Simulation summary

1. monoclinic CaBiS2Br (C2/m), biaxially strained by +1% in the (010) plane: GGA-PBEsol lowest optical phonon at the zone centre (negative if imaginary) 32.18 cm⁻¹, mean electronic relative permittivity 6.391, long-wavelength refractive index (mean over directions) 2.528
2. trigonal Pd2Ga3 (P-3m1), fixed Pd2Al3 cell: GGA-PBEsol calculated band gap 0.00 eV
3. orthorhombic RbCsNa2SeS (Imm2): MACE-MPA-0 (machine-learned potential) (remark: without LO-TO splitting) highest zone-center phonon 206 cm-1
4. 3C-AlN, biaxially strained by +1.5% in the (001) plane: WC calculated band gap 3.03 eV [experimental value: unstrained AlN (zincblende, F-43m): band gap 5.34 eV]